| Compound | Symmetry | Case | Method | Remark | Net spin on the atom (in its Voronoi cell) [electrons] |
|---|---|---|---|---|---|
| Si (elemental silicon) | - | carbon–nitrogen defect pair (CSi–NSi), charge 0, spin 1/2, about C3v symmetry, nucleus: Si with 4 Si at 2.35 to 2.36 Å, 5.54 Å from the atom with the most spin, mean of 3 alike | r2SCAN on HSE06 geometries | sensitive to the k-mesh | 0.012 |
| 4H-carborundum | - | vacancy–oxygen defect pair (Va(Si)–Oᵢ), 4H polytype, charge +1, spin 1/2, on the hexagonal site of Si, about Cs symmetry, nucleus: Si with 4 C at 1.87 to 1.98 Å, 3.15 Å from the atom with the most spin | HSE06 | a lower, rearranged state exists | 0.002 |
| HfO2 | Pca21 | N on O's site, charge +2, spin 1/2, on the O site with 3 Hf at a mean 2.10 Å, about C1 symmetry, nucleus: Hf with 6 O at 1.99 to 2.28 Å and 1 N at 2.10 Å, 2.1 Å from the atom with the most spin | DD-PBE0 on HSE06 geometries | the electron may be partly the host's own | 0.002 |